Crystal, Space group, System, Theory, Remark, Formation energy [eV]
trigonal AlAsGa2Sb2, "P3m1, No. 156", "neutral aluminum monovacancy, 24-atom cell, from the pure elements", PBEsol, doubtful, 1.97